DFT results

Formula	Case	Theory	Remark	log₁₀ of the uptake-rate ratio of oxidized W to SiO₂ at 250 °C	log₁₀ of the uptake-rate ratio of oxidized W to SiO₂ at 350 °C
amorphous WO₃ surface (4.1 OH nm⁻²) representing the native oxide on W compared with the amorphous SiO₂ surface (4.1 OH nm⁻²)	initial uptake of (2,4-dimethylpentadienyl)(ethylcyclopentadienyl)ruthenium with no inhibitor, at 10 Pa precursor	transition-state theory on rev-vdW-DF2//r²SCAN+rVV10 (no better than guessing on published processes)	this method missed its lab check on sticking probabilities; first steps on ideal surfaces, not a film's selectivity; one patch of a glass that a learned potential made; the slab has a lower form; this approach missed its lab check on selectivity; uptake on SiO2 is rough	6.7	5.2